Computed values

crystal; system; method; remark; result
Pca2_1 Hf0.5Zr0.5O2 (100) slab in vacuum (8 cation layers); spontaneous polarization along c, Hf/Zr/Hf/Zr plane sequence, top and bottom surfaces each with 2 H2O added per 26 Å²; r2SCAN+rVV10; not checked against measurements; "mean metal–ligand bond distance ⟨d⟩ in metal layer 7 numbered from the positive polar face 2.136 Å; mean metal–ligand bond distance ⟨d⟩ in metal layer 8 numbered from the positive polar face 2.132 Å"
slab model of the tetragonal HfO2 (100) surface (P42/nmc, free-standing, 8 cation layers); indexed with a = 3.6 Å, b = 3.6 Å, c = 5.2 Å, O adatoms in a peroxo configuration, 3 per 37 Å² cell on each face; r2SCAN+rVV10; "not checked against measurements; it may have no barrier to the lower form; only metastable"; "avg. bond length (cation layer no. 7 from the higher-vacuum-level surface) 2.129 Å; avg. bond length (cation layer no. 8 from the higher-vacuum-level surface) 2.135 Å"
a free-standing (112) film of 8 cation layers cut from tetragonal (P42/nmc) ZrO2; indexed on a 3.6 × 3.6 × 5.2 Å cell, with 1 × (3 O replaced by 2 N) on each face per 37 Å² cell; r2SCAN+rVV10; "not checked against measurements; it may have no barrier to the lower form; only metastable"; "avg. bond length (cation layer no. 7 from the higher-vacuum-level surface) 2.151 Å; avg. bond length (cation layer no. 8 from the higher-vacuum-level surface) 2.058 Å"